First-principles data

DFT-r2SCAN predicts that LiCa2YHf3ZrO12 (space group P41) has an in-plane strain for the best match to the Ge(001) substrate without symmetry breaking of 0.9 %, an area of the smallest cell lattice-matched to germanium (001) to within 2% of 64 Å², an ε_misfit for the best simple lattice match to Ge(001) without symmetry breaking of 0.9 % and a misfit strain for the best simple lattice match to Ge(001) of 0.9 %.

DFT-r2SCAN predicts that tetragonal LiZnBe5BO8 (space group P-42m) has an in-plane strain for the best match to the Ge(001) substrate without symmetry breaking of 0.6 %, an area of the smallest cell lattice-matched to germanium (001) to within 2% of 16 Å², an ε_misfit for the best simple lattice match to Ge(001) without symmetry breaking of 0.6 % and a misfit strain for the best simple lattice match to Ge(001) of 0.6 %.